{"formula": "Mn2ZrO6", "sg": "P-31m, trigonal", "xc": "r2SCAN", "remark": "not the ground state; without LO-TO splitting", "highest zone-center phonon [cm⁻¹]": 767}
{"formula": "GeSn4C", "sg": "Cm", "xc": "r2SCAN", "remark": "without LO-TO splitting", "highest zone-center phonon [cm⁻¹]": 595}
{"formula": "MoTi4S5Se5", "sg": "P3m1, trigonal", "xc": "rVV10", "remark": "without LO-TO splitting", "highest zone-center phonon [cm⁻¹]": 362}
{"formula": "hexagonal MgCsCl3", "xc": "PBEsol", "remark": "without LO-TO splitting", "highest zone-center phonon [cm⁻¹]": 382}
{"formula": "NaRbSb2S4", "sg": "C2, monoclinic", "xc": "PBEsol", "remark": "without LO-TO splitting", "highest zone-center phonon [cm⁻¹]": 320}
{"formula": "Nb5TaAs2P4", "sg": "Imm2, orthorhombic", "case": "-3% (001) biaxial strain, out-of-plane dimension fixed", "xc": "r2SCAN", "remark": "without LO-TO splitting", "highest zone-center phonon [cm⁻¹]": 416}
{"formula": "AlBN2", "sg": "Cm, monoclinic", "case": "ε_biax = -0.75% in the (001) plane", "xc": "rev-vdW-DF2", "remark": "without LO-TO splitting", "highest zone-center phonon [cm⁻¹]": 1123}
{"formula": "MgTi2O4", "sg": "Fd-3m", "case": "+2% uniaxial strain along [001]", "xc": "HSE06", "remark": "without LO-TO splitting", "highest zone-center phonon [cm⁻¹]": 644}
{"formula": "Ir2VW", "sg": "P4/mmm, tetragonal", "xc": "PET-OMat-S (machine-learned potential)", "remark": "without LO-TO splitting", "highest zone-center phonon [cm⁻¹]": 272}
{"formula": "AlLiI4", "sg": "I-4, tetragonal", "case": "ε_biax = -0.5% in the (100) plane", "xc": "r2SCAN", "remark": "without LO-TO splitting", "highest zone-center phonon [cm⁻¹]": 336}
{"formula": "half-Heusler NbIrGe", "sg": "F-43m", "xc": "HSE06", "remark": "without LO-TO splitting", "highest zone-center phonon [cm⁻¹]": 226}
{"formula": "Al2GaSb3", "sg": "Cmc21, orthorhombic", "xc": "PBEsol", "remark": "without LO-TO splitting", "highest zone-center phonon [cm⁻¹]": 319}
{"formula": "Al2In2SbAs3", "sg": "P-4m2, tetragonal", "case": "[001] axis strained by +1.5%, remaining dimensions unchanged", "xc": "MACE-MPA-0 (machine-learned potential)", "remark": "without LO-TO splitting", "highest zone-center phonon [cm⁻¹]": 313}
{"formula": "Bi3SbS4Br4", "sg": "P1, triclinic", "case": "ε_biax = -1.2% in the (100) plane", "xc": "rVV10", "remark": "without LO-TO splitting", "highest zone-center phonon [cm⁻¹]": 291}
{"formula": "ZnCdMgSe3", "sg": "R3m, rhombohedral", "case": "in the MgCdZnS3 lattice", "xc": "PBEsol", "remark": "without LO-TO splitting", "highest zone-center phonon [cm⁻¹]": 361}
{"formula": "Ni4CaO8", "sg": "R-3m, rhombohedral", "case": "ε_biax = +0.5% in the (0001) plane", "xc": "r2SCAN", "remark": "without LO-TO splitting", "highest zone-center phonon [cm⁻¹]": 638}
{"formula": "AlNa2F5", "sg": "P4/mmm, tetragonal", "xc": "PBEsol", "remark": "without LO-TO splitting", "highest zone-center phonon [cm⁻¹]": 714}
{"formula": "In5Ag", "sg": "P4/mmm, tetragonal", "xc": "r2SCAN", "remark": "without LO-TO splitting", "highest zone-center phonon [cm⁻¹]": 108}
{"formula": "ScNi4Ga", "sg": "Cmmm", "xc": "HSE06", "remark": "without LO-TO splitting", "highest zone-center phonon [cm⁻¹]": 359}
{"formula": "Au2NaCsF8", "sg": "Imm2, orthorhombic", "xc": "r2SCAN", "remark": "doubtful: it relaxed to a cell whose proportions differ from the given one's by over 8%; without LO-TO splitting", "highest zone-center phonon [cm⁻¹]": 607}
{"formula": "Zn3CdTeSe3", "sg": "Pm, monoclinic", "xc": "r2SCAN", "remark": "without LO-TO splitting", "highest zone-center phonon [cm⁻¹]": 214}
{"formula": "W3TaHf4Si4", "sg": "I-42m, tetragonal", "case": "ε_biax = -0.75% in the (001) plane", "xc": "MACE-MPA-0 (machine-learned potential)", "remark": "without LO-TO splitting", "highest zone-center phonon [cm⁻¹]": 351}
{"formula": "AgAlSe2", "sg": "R-3m", "case": "on the lattice of AgAlS2", "xc": "PBEsol", "remark": "without LO-TO splitting", "highest zone-center phonon [cm⁻¹]": 447}
{"formula": "ordered Ga0.2Al0.8P", "sg": "I-4m2, tetragonal", "xc": "r2SCAN", "remark": "without LO-TO splitting", "highest zone-center phonon [cm⁻¹]": 487}
{"formula": "In3B2NAs4", "sg": "R3m, rhombohedral", "xc": "r2SCAN", "remark": "without LO-TO splitting", "highest zone-center phonon [cm⁻¹]": 632}
{"formula": "MgCaSrS3", "sg": "C2/c, monoclinic", "xc": "PET-OMat-S (machine-learned potential)", "remark": "without LO-TO splitting", "highest zone-center phonon [cm⁻¹]": 288}
{"formula": "Sc4Al3N7", "sg": "R3m", "xc": "PBEsol", "remark": "without LO-TO splitting", "highest zone-center phonon [cm⁻¹]": 737}
{"formula": "cubic perovskite MoBaO3", "case": "uniaxial [111] strain of -1%", "xc": "PET-OMAD-S (machine-learned potential)", "remark": "without LO-TO splitting", "highest zone-center phonon [cm⁻¹]": 546}
{"formula": "YAsTe", "sg": "P4/nmm, tetragonal", "case": "under 4.5 GPa", "xc": "vdW-DF2", "remark": "without LO-TO splitting", "highest zone-center phonon [cm⁻¹]": 180}
{"formula": "ordered MgS0.8Se0.2", "sg": "I4/mmm, tetragonal", "xc": "PET-OMAD-S (machine-learned potential)", "remark": "without LO-TO splitting", "highest zone-center phonon [cm⁻¹]": 338}
{"formula": "Zn2Mg2S3Te", "sg": "Amm2, orthorhombic", "case": "under 3 GPa", "xc": "r2SCAN", "remark": "without LO-TO splitting", "highest zone-center phonon [cm⁻¹]": 413}
{"formula": "Ni2RuV", "sg": "P4/mmm, tetragonal", "xc": "SOGGA", "remark": "without LO-TO splitting", "highest zone-center phonon [cm⁻¹]": 282}